Relaxed structures from a DFT study of NH2 adsorbed on bare tetragonal SrTiO3(001), TiO2-ended

They can include metastable forms and reference structures, such as a clean host or a free molecule. Learned potentials proposed many of the starting structures, and made any amorphous part.

A slab (H2NO64Sr16Ti24, net moment 1 μB), relaxed in r2SCAN+rVV10 with the first 40 atoms held:
107
Lattice="11.0046 0 0 0 11.0046 0 0 0 25" pbc="T T F"
O 1.368 1.44 5.019
O 4.113 1.425 5.011
O 6.871 1.44 5.019
O 9.615 1.425 5.011
O 1.376 4.192 5.007
O 4.133 4.176 5
O 6.878 4.192 5.007
O 9.636 4.176 5
O 1.368 6.943 5.019
O 4.113 6.928 5.011
O 6.871 6.943 5.019
O 9.615 6.928 5.011
O 1.376 9.694 5.007
O 4.133 9.679 5
O 6.878 9.694 5.007
O 9.636 9.679 5
Ti 2.747 2.672 5.094
Ti 8.249 2.672 5.094
Ti 5.495 5.42 5.092
Ti 10.997 5.42 5.092
Ti 2.747 8.175 5.094
Ti 8.249 8.175 5.094
Ti 5.495 10.922 5.092
Ti 10.997 10.922 5.092
Sr -0.001 2.709 6.84
Sr 5.502 2.709 6.84
Sr 2.739 5.46 6.839
Sr 8.241 5.46 6.839
Sr -0.001 8.211 6.84
Sr 5.502 8.211 6.84
Sr 2.739 10.963 6.839
Sr 8.241 10.963 6.839
O 5.492 0.015 6.94
O 10.994 0.015 6.94
O 2.755 2.787 6.94
O 8.258 2.787 6.94
O 5.492 5.518 6.94
O 10.994 5.518 6.94
O 2.755 8.29 6.94
O 8.258 8.29 6.94
O 1.488 1.279 8.888
O 7 1.291 8.885
O 4.253 1.521 8.895
O 9.748 1.528 8.896
Ti 2.75 2.677 8.944
Ti 8.259 2.677 8.892
O 1.249 4.042 8.901
O 6.757 4.043 8.902
O 4.007 4.282 8.909
O 9.502 4.282 8.899
Ti 5.485 5.427 8.889
Ti 10.986 5.426 8.889
O 1.492 6.792 8.888
O 6.995 6.794 8.881
O 4.243 7.032 8.897
O 9.745 7.032 8.893
Ti 2.751 8.181 8.892
Ti 8.251 8.186 8.886
O 1.249 9.538 8.892
O 6.758 9.543 8.887
O 4.003 9.779 8.909
O 9.504 9.781 8.904
Ti 5.476 10.938 8.89
Ti 10.993 10.934 8.885
O 2.752 2.734 10.849
O 10.99 5.512 10.849
O 5.522 10.993 10.845
Sr 8.23 0 10.929
O 8.26 2.747 10.852
Sr 2.738 5.495 10.947
O 5.508 5.518 10.853
Sr 8.244 5.498 10.933
O 8.243 8.246 10.851
Sr 11 8.247 10.931
O 2.742 8.252 10.853
Sr 5.489 8.265 10.933
O 10.991 10.993 10.851
Sr 2.74 0.024 10.97
Sr 0.017 2.747 10.967
Sr 5.482 2.752 10.952
Ti 10.943 0.018 12.686
Ti 5.497 0.068 12.689
O 1.345 1.31 12.745
Ti 8.243 2.815 12.693
Ti 5.5 5.58 12.692
Ti 10.984 5.578 12.69
Ti 2.74 8.319 12.695
Ti 8.225 8.303 12.689
O 4.144 1.305 12.756
O 6.877 1.331 12.782
O 9.616 1.303 12.802
Ti 2.759 2.866 12.811
O 1.393 4.099 12.761
O 4.147 4.079 12.784
O 6.893 4.087 12.778
O 9.647 4.058 12.796
O 1.362 6.833 12.783
O 4.125 6.817 12.788
O 6.877 6.84 12.792
O 9.617 6.816 12.786
O 1.387 9.58 12.805
O 4.136 9.566 12.785
O 6.899 9.579 12.79
O 9.644 9.559 12.779
N 2.263 2.157 14.741
H 2.584 1.235 15.022
H 1.362 2.358 15.165

A slab (H2NO64Sr16Ti24, net moment 1 μB), relaxed in r2SCAN+rVV10 with the first 40 atoms held:
107
Lattice="11.0046 0 0 0 11.0046 0 0 0 25" pbc="T T F"
O 1.368 1.44 5.019
O 4.113 1.425 5.011
O 6.871 1.44 5.019
O 9.615 1.425 5.011
O 1.376 4.192 5.007
O 4.133 4.176 5
O 6.878 4.192 5.007
O 9.636 4.176 5
O 1.368 6.943 5.019
O 4.113 6.928 5.011
O 6.871 6.943 5.019
O 9.615 6.928 5.011
O 1.376 9.694 5.007
O 4.133 9.679 5
O 6.878 9.694 5.007
O 9.636 9.679 5
Ti 2.747 2.672 5.094
Ti 8.249 2.672 5.094
Ti 5.495 5.42 5.092
Ti 10.997 5.42 5.092
Ti 2.747 8.175 5.094
Ti 8.249 8.175 5.094
Ti 5.495 10.922 5.092
Ti 10.997 10.922 5.092
Sr -0.001 2.709 6.84
Sr 5.502 2.709 6.84
Sr 2.739 5.46 6.839
Sr 8.241 5.46 6.839
Sr -0.001 8.211 6.84
Sr 5.502 8.211 6.84
Sr 2.739 10.963 6.839
Sr 8.241 10.963 6.839
O 5.492 0.015 6.94
O 10.994 0.015 6.94
O 2.755 2.787 6.94
O 8.258 2.787 6.94
O 5.492 5.518 6.94
O 10.994 5.518 6.94
O 2.755 8.29 6.94
O 8.258 8.29 6.94
O 1.499 1.291 8.886
O 6.996 1.291 8.885
O 4.248 1.532 8.893
O 9.743 1.538 8.896
Ti 2.754 2.663 8.891
Ti 8.257 2.664 8.886
O 1.249 4.04 8.897
O 6.75 4.044 8.896
O 4.002 4.287 8.899
O 9.499 4.286 8.902
Ti 5.485 5.422 8.887
Ti 10.987 5.412 8.893
O 1.495 6.788 8.886
O 6.995 6.793 8.882
O 4.245 7.037 8.893
O 9.746 7.034 8.902
Ti 2.748 8.171 8.89
Ti 8.261 8.175 8.89
O 1.254 9.536 8.903
O 6.748 9.541 8.891
O 4.002 9.786 8.914
O 9.496 9.781 8.912
Ti 5.487 10.918 8.893
Ti 10.988 10.921 8.944
O 2.761 2.785 10.842
O 8.233 2.782 10.849
O 0.001 0.035 10.85
O 5.516 0.028 10.852
Sr 5.488 2.71 10.93
O 0.001 5.526 10.853
Sr 2.733 5.454 10.933
O 5.501 5.536 10.85
Sr 8.243 5.47 10.931
Sr 5.501 8.218 10.932
Sr 11 8.218 10.95
O 2.748 8.258 10.855
O 8.229 8.266 10.85
Sr 11.003 2.685 10.965
Sr 2.723 10.96 10.953
Sr 8.264 10.967 10.966
O 9.593 1.437 12.746
Ti 2.748 2.668 12.687
Ti 8.195 2.719 12.684
Ti 5.478 5.439 12.688
Ti 10.998 5.422 12.694
Ti 2.751 8.162 12.694
Ti 8.237 8.164 12.692
Ti 5.494 10.927 12.692
O 1.393 1.441 12.755
O 4.122 1.419 12.778
O 6.864 1.449 12.804
O 1.381 4.186 12.792
O 4.147 4.174 12.779
O 6.89 4.196 12.782
O 9.64 4.172 12.798
O 1.373 6.935 12.794
O 4.122 6.914 12.791
O 6.864 6.939 12.793
O 9.611 6.918 12.779
O 1.391 9.673 12.791
O 4.14 9.667 12.773
O 6.89 9.699 12.801
O 9.645 9.651 12.759
Ti 0.008 10.877 12.808
N 10.522 0.587 14.739
H 10.842 1.508 15.024
H 9.621 0.386 15.165

A slab (H2NO64Sr16Ti24, net moment 1 μB), relaxed in r2SCAN+rVV10 with the first 40 atoms held:
107
Lattice="11.0046 0 0 0 11.0046 0 0 0 25" pbc="T T F"
O 1.368 1.44 5.019
O 4.113 1.425 5.011
O 6.871 1.44 5.019
O 9.615 1.425 5.011
O 1.376 4.192 5.007
O 4.133 4.176 5
O 6.878 4.192 5.007
O 9.636 4.176 5
O 1.368 6.943 5.019
O 4.113 6.928 5.011
O 6.871 6.943 5.019
O 9.615 6.928 5.011
O 1.376 9.694 5.007
O 4.133 9.679 5
O 6.878 9.694 5.007
O 9.636 9.679 5
Ti 2.747 2.672 5.094
Ti 8.249 2.672 5.094
Ti 5.495 5.42 5.092
Ti 10.997 5.42 5.092
Ti 2.747 8.175 5.094
Ti 8.249 8.175 5.094
Ti 5.495 10.922 5.092
Ti 10.997 10.922 5.092
Sr -0.001 2.709 6.84
Sr 5.502 2.709 6.84
Sr 2.739 5.46 6.839
Sr 8.241 5.46 6.839
Sr -0.001 8.211 6.84
Sr 5.502 8.211 6.84
Sr 2.739 10.963 6.839
Sr 8.241 10.963 6.839
O 5.492 0.015 6.94
O 10.994 0.015 6.94
O 2.755 2.787 6.94
O 8.258 2.787 6.94
O 5.492 5.518 6.94
O 10.994 5.518 6.94
O 2.755 8.29 6.94
O 8.258 8.29 6.94
O 6.964 6.806 8.838
O 1.476 1.304 8.896
O 6.971 1.305 8.893
O 4.228 1.489 8.9
O 9.733 1.477 8.893
Ti 2.733 2.71 8.913
Ti 8.253 2.716 8.886
O 1.298 4.06 8.909
O 6.803 4.058 8.935
O 4.049 4.242 8.933
O 9.546 4.226 8.919
Ti 5.477 5.469 8.88
Ti 10.99 5.463 8.88
O 1.458 6.814 8.899
O 4.21 6.99 8.927
O 9.716 6.982 8.904
Ti 2.731 8.236 8.88
Ti 8.219 8.2 8.876
O 1.285 9.565 8.891
O 6.798 9.564 8.907
O 4.036 9.739 8.927
Ti 5.48 10.985 8.878
Ti 10.978 10.972 8.881
O 9.549 9.732 8.977
Sr 2.748 0.009 10.928
O 5.512 0.016 10.86
O 0.068 0.057 10.889
O 2.764 2.741 10.873
Sr 5.513 2.748 10.904
O 8.307 2.696 10.874
Sr 11.001 2.755 10.945
O 0.014 5.507 10.86
Sr 2.723 5.539 10.893
Sr 8.244 5.465 10.898
O 5.559 5.566 10.862
O 8.177 8.169 10.853
Sr 10.976 8.203 10.865
O 2.703 8.299 10.876
Sr 5.441 8.291 10.892
Sr 8.182 10.996 10.892
Ti 5.436 0.012 12.697
Ti 8.193 2.742 12.707
Ti 2.853 2.931 12.746
Ti 10.929 5.513 12.695
Ti 5.505 5.599 12.68
Ti 8.155 8.231 12.672
Ti 2.666 8.267 12.708
O 9.627 9.554 12.685
Ti 10.847 10.885 12.685
O 1.405 1.355 12.845
O 4.165 1.371 12.798
O 6.928 1.354 12.797
O 1.452 4.135 12.794
O 4.21 4.137 12.784
O 6.937 4.104 12.75
O 9.706 4.092 12.798
O 9.647 6.848 12.777
O 1.403 6.894 12.796
O 4.155 6.874 12.763
O 4.158 9.635 12.79
O 6.911 9.595 12.776
O 9.701 1.317 12.91
O 6.904 6.843 12.891
O 1.395 9.663 12.911
N 1.774 1.722 14.16
H 2.182 0.906 14.612
H 0.943 2.065 14.639
